DFT results

formula	system	theory	remark	result
ScIn3–Si(111) interface	-	r2SCAN	-	interfacial energy σ 0.52 J/m2
trigonal Ge2As2Te5(0001) covered by tetragonal BaMoO4(112)	-	r2SCAN+rVV10 with HSE06 band edges	-	Ev(BaMoO4) - Ev(Ge2As2Te5) -3.32 eV; Ec(BaMoO4) - Ec(Ge2As2Te5) 1.75 eV
Pm-3m AuZn(110) on Cc Cu2SnS3(010)	-	r2SCAN+rVV10 with HSE06 band edges	this method failed a lab check: a barrier's change between two metals on one substrate	Ec − EF at the interface 0.03 eV; EF − Ev at the interface 0.57 eV
β-Ga2O3/β-Al0.25In0.25Ga1.5O3 heterostructure (substrate: β-Al0.25In0.25Ga1.5O3(001))	-	a dielectric-dependent hybrid + spin-orbit coupling	this method failed a lab check: barrier for holes	Ev(β-Ga2O3) - Ev(β-Al0.25In0.25Ga1.5O3) -0.006 eV
SnO monolayer/VSe2	-	r2SCAN+rVV10	-	unrelaxed W_sep 0.239 J/m2; vertical separation dz at the interface 3.606 angstrom; work function Φ of the contact 5.214 eV; vacuum-level shift ΔE_vac upon sheet adsorption -0.324 eV
Ti3Rh5 on 4H-SiC(0001)	-	r2SCAN with HSE06 band edges	this method failed its lab check	Ec − EF at the interface 1.24 eV; EF − Ev at the interface 1.90 eV
Co(0001)/Ta3N5(110) (pseudobrookite type) stack	-	r2SCAN+rVV10	-	film–substrate separation 1.46 angstrom
tetragonal RuO2(110) on orthorhombic PtGeSe(010)	-	r2SCAN+rVV10	-	smallest cross-interface atomic separation 2.32 angstrom; potential step due to the interface dipole 0.21 eV
Ni2Si–Si(110) interface, with segregated Al	-	r2SCAN	-	interfacial energy σ 0.77 J/m2
cubic PbTe(100) on monoclinic Al2O3(100)	-	r2SCAN+rVV10	-	work per unit area to separate the interface into two free surfaces 0.35 J/m2; smallest cross-interface atomic separation 3.35 angstrom; potential step due to the interface dipole -0.01 eV
Sn substituting for Ge at the NiGe(212)/Ge(001) interface	1.55×10¹⁴ cm⁻²	r2SCAN	the contact is strongly strained; an idealized interface; this method failed its lab check	impurity energy at the interface relative to the Ge interior -0.41 eV; bulk-to-interface segregation energy ΔE_seg (NiGe bulk reference) -0.44 eV; transfer energy from bulk Ge to bulk NiGe 0.03 eV
Al2O3/largely disordered PbZn interface	-	r2SCAN with HSE06 band edges	a learned potential made the glass; doubtful	EF − Ev at the interface 4.333 eV